Computed values

At the r²SCAN level, Pt in bcc Mo at the Σ = 3 symmetric tilt boundary, GB plane (111), rotation axis [1-10] (solute at its minimum-energy site, area per solute 0.69 nm²) shows a shortest Pt-Mo distance from the solute of 2.80 Å, a Bader charge of the Pt solute of -1.25 e and a Voronoi volume of the Pt solute of 18.3 Å³.